r2SCAN molecular dynamics predicts that one impact of a neutral 50 eV Ar atom on Si(111):H (one H per top Si atom) after exchange of 7.8 H per nm² for F (normal incidence, impact parameter 1.72 Å to F (1.6 Å above the top) and 1.72 Å to Si (at the top), slab at 0 K) (remark: the slab is thin for this impact; one trajectory, not a mean) has a max. Ar depth relative to the highest host atom (positive below, negative above) of 1.98 angstrom.
rev-vdW-DF2 predicts that the reaction cyclo[C(CHO)CHCHCHCH]* → cyclo[C(CO)CHCHCHCH]* + H* on Ir(100) has a transition-state C–H bond length for the bond being broken of 1.45 angstrom, an imaginary frequency of the transition state (magnitude, rigid slab) of 708 cm⁻¹, a net Bader charge on the adsorbate in the activated complex of -0.54 e and a ZPE correction to Ea,fwd of -0.17 eV.
HSE06 on r2SCAN geometries gives an O atom (bonded to 2 Ga and 2 Zn; 2.59 Å from the defect) at an O vacancy holding two H (charge +2; as one H on metal and a hydroxyl; the missing O was bonded to 2 Ga and 1 Zn; nearest metals Ga at 1.8 Å, Ga at 2.1 Å, Zn at 2.5 Å, Ga at 2.9 Å and Ga at 3.1 Å) in amorphous oxide of Ga and Zn in the atomic ratio 5:1 (remark: such values missed their lab check; a learned potential made the glass) a ¹⁷O NMR quadrupolar coupling parameter C_Q of 3.60 MHz.
DD-PBE0 on HSE06 geometries predicts that Cl on C's site next to N on C's site in 4H-SiC [P63mc] (4H polytype, charge -1, spin 1/2, on the hexagonal site of C and the hexagonal site of C, about C1 symmetry, nucleus: C with 4 Si at 1.83 to 1.89 Å, 1.83 Å from the atom with the most spin) (remark: rough, as it's sensitive to the k-mesh) has an isotropic ¹³C hyperfine coupling constant of 29.2 MHz and a ¹³C anisotropic hyperfine parameter b (A∥ = a + 2b) of 2.00 MHz.